## ordered PtTaS0.5Se3.5 in P3m1
rev-vdW-DF2 results
density of states within about 0.4 eV of the Fermi energy: 0.370 states/eV per atom

## NiWP2 in P6_3/mmc
HSE06 results
volume: 13.2 Å³ per atom

## MgHfTiAg in P4mm
PET-MAD-S 1.6 (machine-learned potential) results
elastic stiffness c44: 65.60 GPa
Poisson's ratio (Voigt–Reuss–Hill average): 0.295
longitudinal acoustic velocity (polycrystalline average): 4.049 km s⁻¹
speed of sound (shear waves, polycrystal): 2.183 km s⁻¹
Debye temperature ΘD from the average sound velocity: 270.4 K

## Zn2In2S2Se3 in P-3m1
r2SCANh results
calculated minimum direct energy gap: 1.223 eV